Computed values

Within HSE06, the (010) surface of CdSnHg2Se4 (space group Pmn21) (15.0 Å film) is found to have an ionization energy of 5.00 eV.
Within HSE06, the neutral Cu_Se defect (site 2 of 2) in Cu2ScYO2Se2 (space group P4mm) (supercell size: 32 atoms, reference: pure elements) (remark: doubtful: it includes the strain energy of another functional's geometry) is found to have a formation energy of 3.96 eV.
Within HSE06, a (100)-oriented surface of B2NP (space group P-4m2) (thickness t = 4.3 Å) (remark: doubtful) is found to have a work function of 5.66 eV.
The neutral V_Pt defect in InAuPtSr (space group R3m) (calculated in a cell of 32 atoms) was studied in r²SCAN, where its density of states within about 0.4 eV of the Fermi level equals 0.402 states/eV per atom.
Within PBEsol, a (110)-oriented surface of V2TiBaO8 (space group C2/m) (thickness t = 14.1 Å) is found to have a surface energy of 1.44 J/m².
A (010)-oriented surface of Pd4PtMg (space group Cmmm) (thickness t = 11.6 Å) was studied in HISS, where its work function equals 4.95 eV.
Within MACE-MPA-0 (machine-learned potential), Cd substituting for Ti in AlB2-type TiB2 (space group P6/mmm) (1 in 8) is found to have a substitution energy of 6.24 eV.
Within RS-DDH, a neutral Sr interstitial in Ba2SrV2O8 (space group R-3m) (26-atom cell) is found to have a calculated widest gap near the Fermi level of 2.890 eV, a net spin moment of the cell of 2 μB and a largest spin moment on one atom of 0.935 μB.
A neutral Pd vacancy (4-fold site) in Pd6Ge2S (space group P31m) (27-atom cell, from the pure elements) was studied in r2SCAN+SOC, where its formation energy equals 0.69 eV.
The neutral V_O defect (next to 1 Hf and 2 Nb) in TiNb2HfO8 (space group C2) (calculated in a cell of 36 atoms) was studied in HSE06, where its density of states within about 0.4 eV of the Fermi level equals 0.055 states/eV per atom, its spin polarisation near the Fermi level equals 9.81 %, its net spin moment of the cell equals 4.497 μB and its largest spin moment on one atom equals 0.755 μB.
Sn2Pb3SeTe4 (space group Imm2) was studied in TM (remark: doubtful: it includes the strain energy of another functional's geometry), where its formation energy equals -0.37 eV per atom.
The neutral V_Sb defect in GeBi2Sb2Te7 (space group P-3m1) (calculated in a cell of 36 atoms) was studied in LDA, where its calculated widest gap near the Fermi level equals 0.489 eV and its calculated gap between filled and empty levels equals 0.000 eV.
Within HSE06, a (100) film of BaAg3In (about 8 Å thick, with Cu for the outermost Ag) is found to have a work function of 3.22 eV.
Within PET-OMat-S (machine-learned potential), the Bi_Sn defect (site 2 of 3) in Sn5Te7 (space group P-3m1) (1 of 15 replaced) (remark: doubtful: it includes the strain energy of another functional's geometry) is found to have a substitution energy of 0.04 eV.
The (010) surface of Ta4Pd (space group Fmmm) (4.5 Å film) was studied in HSE06 (remark: doubtful: it includes the strain energy of another functional's geometry), where its surface energy equals 2.41 J/m².
The neutral V_In defect in BiInSc4N2 (space group P-6m2) (supercell size: 32 atoms, reference: pure elements) was studied in r2SCAN+SOC (remark: doubtful: it includes the strain energy of another functional's geometry), where its formation energy equals 2.31 eV.
Within PBEsol+DMFT, the (010) surface of CrZrTaC3 (space group Imm2) (4.5 Å film) is found to have a largest lasting moment of a d shell in the paramagnet of 1.911 μB and a largest instantaneous moment of a d shell of 2.598 μB.
Within HSE12s, a (100)-oriented surface of orthorhombic FeLuO3 (space group Pnma) (thickness t = 5.5 Å) is found to have a magnetic moment of 1.00 μB per atom.
Within r2SCAN+rVV10, the Cl_S defect (next to 3 Ta) in Sn2TaS2Se4 (space group P3m1) (1 of 8 replaced) (remark: doubtful: the average over energy may be far from the value at the Fermi level itself, and can even change the other way) is found to have a density of states within about 0.4 eV of the Fermi level of 0.198 states/eV per atom.
A neutral Sr vacancy (13-fold site) in Sr4Zn (space group I4/mmm) (25-atom cell, Zn-rich) was studied in HSE06 (remark: doubtful: it includes the strain energy of another functional's geometry), where its formation energy equals 1.04 eV.
A (10-10)-oriented surface of hexagonal CoS (thickness t = 14.3 Å) was studied in r2SCAN+rVV10, where its calculated band gap equals 0.00 eV.
The (010) surface of SrLaGa2 (space group P21/m) (8.7 Å film) was studied in PBEsol, where its surface energy equals 0.93 J/m².
The neutral Hf_Au defect in Au2PdHf (space group Pmmn) (calculated in a cell of 32 atoms) was studied in optPBE-vdW, where its density of states within about 0.4 eV of the Fermi level equals 0.472 states/eV per atom.
Within SevenNet-0 (machine-learned potential), SrIrNiZn (space group R3m) is found to have an elastic constant C44 of 17.22 GPa, a Poisson's ratio (Hill average) of 0.353, a longitudinal speed of sound in a polycrystal of 3.690 km/s, a transverse speed of sound in a polycrystal of 1.757 km/s and an elastic Debye temperature of 215.8 K.
The (110) surface of ZrIrCuAl (space group F-43m) (6.6 Å film) was studied in PBEsol, where its surface energy equals 1.77 J/m².
The (100) surface of Hf5CN4 (space group C2/m) (13.9 Å film) was studied in HSE06, where its work function equals 3.93 eV.
delta-SnAu (space group P63/mmc) was studied in GAM, where its density of states within about 0.4 eV of the Fermi level equals 0.338 states/eV per atom.
The neutral Cu_Al defect in Al2Cu3Y (space group P6/mmm) (supercell size: 36 atoms, reference: pure elements) was studied in HSE06 (remark: doubtful: it includes the strain energy of another functional's geometry), where its formation energy equals 0.68 eV.
Within r²SCAN, SnIn2CdAs3P (space group Cm) (remark: doubtful: the gap is so narrow that the bands may be inverted) is found to have an electron effective mass of 0.02 electron masses.
Te substituting for P in In4N2PAs (space group P3m1) (1 in 4) was studied in r²SCAN, where its substitution energy equals 0.67 eV.
Within PET-MAD-S 1.6+D3(BJ) (machine-learned potential), AlSCl (space group P3m1) is found to have a bulk modulus of 31 GPa.
A (10-10)-oriented surface of Sn3Pt2Sc3 (space group P-62m) (thickness t = 6.4 Å) was studied in WC (remark: doubtful: it includes the strain energy of another functional's geometry), where its surface energy equals 1.57 J/m².